Simulation summary

Calculations on N on C's site with added H near the interface of nitrided SiO2 on the polar faces of 4H-SiC (d = 3.8 Å into 4H-SiC, interface 1, 4H-SiC (0001) (Si face)/nitrided SiO2) with HSE06 (remark: one site in one model; its depth differs with its charge; this method missed its lab check) yield a 29Si isotropic hyperfine interaction at the main spin-bearing atom, charge state +1 of -406.3 MHz. With HSE06, we obtain for an O vacancy with added 2 F near the interface of HfO2/SiO2 on Si(001) (model 2) (in the silicon, 0.0 Å away from interface 1 with SiO2, top (001) face) (remark: one site in one model; this method missed its lab check) a 29Si isotropic hyperfine interaction at the main spin-bearing atom, charge state +1 of -179.0 MHz.